Computed values

| crystal | symmetry | system | method | remark | surface energy [J m⁻²] |
|---|---|---|---|---|---|
| rhombohedral intermetallic Fe₃Al₁₃(314̄2) surface | R3c | NSP calculation | r²SCAN | - | 1.5 |
| trigonal titanium niobium sulfide Ti₄Nb₂S₉(0001) surface | P3̄m1 | - | r2SCAN+rVV10 | - | 0.2 |
| orthorhombic intermetallic RaRhAl₄(010) surface | Cmcm | - | r²SCAN | perhaps lowered by a distortion | 0.3 |
| trigonal intermetallic Li₉Co₈Al₁₉(0001) surface | P3̄1m | NSP calculation | r²SCAN | - | 1.4 |
| MgPt2Si | P63/mmc | (11-22) surface | r²SCAN | - | 1.5 |
| trigonal intermetallic RuPtSn₂(202̄1) surface | P3̄m1 | - | r²SCAN | - | 1.2 |
| cubic actinium technetium germanide AcTcGe₃(111) surface | Pm3̄n | - | r²SCAN | - | 1.2 |
| orthorhombic tin silicide SnSi₉(051) surface | Imm2 | - | r²SCAN | may be polar | 1.5 |
| GeSi2N4 | R-3 | (11-20) surface | r²SCAN | - | 2.5 |
| KBa7Sc4Nb4O24 | P-43m | (211) surface | GGA-PBEsol | - | 1.2 |
| Y5Ir4Ge10 | P4/mbm | (001) surface | r²SCAN | - | 1.5 |
| Pt2Sc2O7 | C2/c | (20-1) surface | r²SCAN | may be polar | 1.4 |
| cubic cobalt sulfarsenide(111) surface | P2₁3 | NSP calculation | r2SCAN+rVV10 | may be polar | 1.9 |
| monoclinic indium aluminum nitride InAl₄N₅(101) surface | P2₁ | - | r²SCAN | - | 2.4 |
| tetragonal intermetallic CoPt₂(103) surface | I4/mmm | - | r²SCAN | - | 1.8 |
| triclinic Na₈Al₆HSi₆O₂₆F(11̄0) surface | P1 | - | r²SCAN | - | 1.1 |